r2SCAN+rVV10 gives Sn3Si5 (R3m) an average DOS within approximately ±0.4 eV of the Fermi level of 0.038 states/eV per atom.

r²SCAN gives CeCo2Si2 (I4/mmm) an average DOS within approximately ±0.4 eV of the Fermi level of 1.043 states/eV per atom.

GGA-PBE predicts that Ba2SbVO6 (Pm, no. 6) has an average DOS within approximately ±0.4 eV of the Fermi level of 0.147 states/eV per atom, a spin polarisation in the vicinity of the Fermi level of 61.37 % and a largest on-site spin moment of 0.637 Bohr magnetons.

GGA-PBE gives ZrRuP (Pnma) an average DOS within approximately ±0.4 eV of the Fermi level of 0.553 states/eV per atom.

rVV10 gives a Bi-on-Se substitution (Bi_Se) (site 3 of 3) in ordered PdSe1.5S0.5 (P21, no. 4) (16.7% Bi doping) an average DOS within approximately ±0.4 eV of the Fermi level of 0.448 states/eV per atom.

r²SCAN gives BiCu4As2PS4 (Pm, no. 6) an average DOS within approximately ±0.4 eV of the Fermi level of 0.116 states/eV per atom.

DFT-LDA predicts that a neutral Co vacancy in Co2P (I4/mmm) (under +1.5% of biaxial strain in the (001) plane, 24-atom cell) has an average DOS within approximately ±0.4 eV of the Fermi level of 0.623 states/eV per atom.

rVV10 gives WTi3Se5TeS2 (P3m1) an average DOS within approximately ±0.4 eV of the Fermi level of 0.399 states/eV per atom and an energy relative to the composition-weighted average of WTi3Se5Te3 and WTi3Se5S3 in their P3m1 forms of -7.503 meV/atom.

r2SCAN+D3(BJ) predicts that a P-on-S substitution (P_S) in MoNbSSe3 (P3m1, no. 156) (1 of 4 replaced) has an average DOS within approximately ±0.4 eV of the Fermi level of 0.327 states/eV per atom.

GGA-PBEsol gives a neutral Ni antisite on the Nb site (Ni_Nb) in NiNbSi (F-43m, no. 216) (supercell of 24 atoms) an average DOS within approximately ±0.4 eV of the Fermi level of 0.616 states/eV per atom.

r²SCAN predicts that an Au-on-Ni substitution (Au_Ni) in yttrium nickel borocarbide (I4/mmm, no. 139) (25% Au doping) has an average DOS within approximately ±0.4 eV of the Fermi level of 0.442 states/eV per atom.

GGA-PBE predicts that a Hg-on-Al substitution (Hg_Al) in AlGaNAs (R3m, no. 160) (1 of 7 replaced) has an average DOS within approximately ±0.4 eV of the Fermi level of 0.132 states/eV per atom.